Calculated properties

Compound & System & Functional & Remark & Result \\
\hline
reaction Rh(acac)3* → Rh(CH3C(O)CHC(CH2)O)(acac)2* + H* on Rh(111) precovered with 5.7 CO per nm² & 1.57 nm² cell, acac: acetylacetonate & rev-vdW-DF2 & - & C-H separation at the saddle point for the dissociating bond 1.44 Å; rigid-slab imaginary frequency at the first-order saddle point, given as a positive number 669 cm^-1; transition-state net Bader charge of the adsorbate -0.16 e; ZPVE correction to the forward barrier height -0.13 eV \\
elementary step Ru(C₂H₅)* + O* → Ru(CH₃CH)* + OH* on Ru(0001) & - & rev-vdW-DF2 & - & C-H separation at the saddle point for the dissociating bond 1.40 Å; H-O bond length in the transition state (forming bond) 1.26 Å; rigid-slab imaginary frequency at the first-order saddle point, given as a positive number 1451 cm^-1; transition-state net Bader charge of the adsorbate -0.78 e; ZPVE correction to the forward barrier height -0.16 eV \\
elementary step NCHO* + O* → NCO* + OH* on Cu(111) & - & rev-vdW-DF2 & - & C-H separation at the saddle point for the dissociating bond 1.28 Å; H-O bond length in the transition state (forming bond) 1.42 Å; rigid-slab imaginary frequency at the first-order saddle point, given as a positive number 1229 cm^-1; transition-state net Bader charge of the adsorbate -1.52 e; ZPVE correction to the forward barrier height -0.15 eV \\
decomposition of surface-bound CH₂C(C)CH₂ to surface-bound CH₂C(C)CH and hydrogen adatom on Mo(111) & - & rev-vdW-DF2 & - & C-H separation at the saddle point for the dissociating bond 1.56 Å; rigid-slab imaginary frequency at the first-order saddle point, given as a positive number 1080 cm^-1; transition-state net Bader charge of the adsorbate -1.74 e; ZPVE correction to the forward barrier height -0.14 eV \\
the reaction CH3CH2CH2* → CH3CHCH2* + H* on Si-terminated PtSi(011) (axes b < a < c) & - & rev-vdW-DF2 & - & C-H separation at the saddle point for the dissociating bond 1.91 Å; rigid-slab imaginary frequency at the first-order saddle point, given as a positive number 538 cm^-1; transition-state net Bader charge of the adsorbate -0.74 e; ZPVE correction to the forward barrier height -0.19 eV \\
reaction cyclo[CH2CH2CH2CH2CH2]* → cyclo[CH2CH2CH2CH2CH]* + H* on Mo/N-terminated β-Mo2N(001) & - & rev-vdW-DF2 & - & C-H separation at the saddle point for the dissociating bond 1.56 Å; rigid-slab imaginary frequency at the first-order saddle point, given as a positive number 977 cm^-1; transition-state net Bader charge of the adsorbate -0.39 e; ZPVE correction to the forward barrier height -0.16 eV \\
elementary step CH₃C* + O* → CH₂C* + OH* on Ir(211) & - & rev-vdW-DF2 & - & C-H separation at the saddle point for the dissociating bond 1.40 Å; H-O bond length in the transition state (forming bond) 1.19 Å; rigid-slab imaginary frequency at the first-order saddle point, given as a positive number 1364 cm^-1; transition-state net Bader charge of the adsorbate -0.82 e; ZPVE correction to the forward barrier height -0.14 eV \\
the reaction Ti(N(CH3)2)3(Cp)* → Ti(CH3NCH2)(N(CH3)2)2(Cp)* + H* on Al-terminated γ-TiAl(110) & - & rev-vdW-DF2 & - & C-H separation at the saddle point for the dissociating bond 1.51 Å; rigid-slab imaginary frequency at the first-order saddle point, given as a positive number 1091 cm^-1; transition-state net Bader charge of the adsorbate -1.10 e; ZPVE correction to the forward barrier height -0.20 eV \\
dissociation of adsorbed CH₄ into CH₃* and H* on Al-terminated θ-CuAl₂(001) & - & rev-vdW-DF2 & - & C-H separation at the saddle point for the dissociating bond 1.48 Å; rigid-slab imaginary frequency at the first-order saddle point, given as a positive number 1366 cm^-1; transition-state net Bader charge of the adsorbate -0.83 e; ZPVE correction to the forward barrier height -0.14 eV \\
CH₃NHCH₂CH₂(ads) → CH₃NHCH₂CH(ads) + H(ads) on NiSi(111) with mixed Ni/Si termination & - & rev-vdW-DF2 & - & C-H separation at the saddle point for the dissociating bond 1.67 Å; rigid-slab imaginary frequency at the first-order saddle point, given as a positive number 801 cm^-1; transition-state net Bader charge of the adsorbate -1.06 e; ZPVE correction to the forward barrier height -0.17 eV \\
elementary step CHCHCHCHCHO* + O* → CCHCHCHCHO* + OH* on Ni(111) & - & rev-vdW-DF2 & - & C-H separation at the saddle point for the dissociating bond 1.43 Å; H-O bond length in the transition state (forming bond) 1.29 Å; rigid-slab imaginary frequency at the first-order saddle point, given as a positive number 1640 cm^-1; transition-state net Bader charge of the adsorbate -1.64 e; ZPVE correction to the forward barrier height -0.14 eV \\
the reaction cyclo[C(CHCH)CHCHCHCH]* + O* → cyclo[C(CHC)CHCHCHCH]* + OH* on Co(0001) & - & rev-vdW-DF2 & close to its periodic image, so may depend on the cell's size & C-H separation at the saddle point for the dissociating bond 1.43 Å; H-O bond length in the transition state (forming bond) 1.25 Å; rigid-slab imaginary frequency at the first-order saddle point, given as a positive number 1531 cm^-1; transition-state net Bader charge of the adsorbate -1.62 e; ZPVE correction to the forward barrier height -0.12 eV \\